CHGNet 0.3.0 (machine-learned potential) gives WMo3VC5 (Amm2, orthorhombic) a volume of 10.2 Å³ per atom.
DFT-PBEsol gives Pt2NiCu9 (Cmmm, orthorhombic) (+4.5% biaxial (001) strain at constant perpendicular cell length) a density of states within about 0.4 eV of the Fermi level of 0.659 states/eV per atom, an energy relative to the unstrained cell of 53.21 meV/atom and a mean in-plane stress, positive in tension of 14.17 GPa.
DFT-r2SCAN gives Cu2BiScSe4 (Amm2, orthorhombic) a formation energy of -0.67 eV per atom.
DFT-HSE06 gives Fe2CoAlC (P4/mmm, tetragonal) (at 3 gigapascals) a density of states within about 0.2 eV of the Fermi level of 0.225 states/eV per atom, a spin polarisation near the Fermi level of -38.69 % and a largest spin moment on one atom of 2.360 μB.
DFT-r2SCAN predicts that SnGe (Amm2) (-0.5% uniaxial strain along [100]) (remark: doubtful) has an energy relative to the unstrained cell of 0.138 meV/atom.
GFN1-xTB (tight binding) gives anatase (titanium dioxide) (+1.5% shear deformation between [001] and [110]) an energy relative to the unstrained cell of 0.268 meV/atom and a shear stress of 0.607 GPa.
DFT-r2SCAN gives InAl3NAs3 (P3m1, trigonal) a calculated band gap of 0.00 eV.
DFT-HSE06 predicts that K3TeO4F (P-43m, cubic) has a formation energy of -1.73 eV per atom.
HISS predicts that Mg3NbIr4 (I41/amd) has a density of states within about 0.4 eV of the Fermi level of 0.232 states/eV per atom.
MN15 predicts that NaCaLuH6 (P-6, hexagonal) ((11-20) biaxial strain, ε = +0.8%) has a calculated band gap of 5.94 eV.
DFT-HSE06 gives LiScTiCoCu2Al3 (Pm, monoclinic) a formation energy of -0.27 eV per atom.
DFT-r2SCAN predicts that CaAgTeI (R-3m, rhombohedral) (remark: doubtful: it includes the strain energy of another functional's geometry) has a formation energy of -1.26 eV per atom.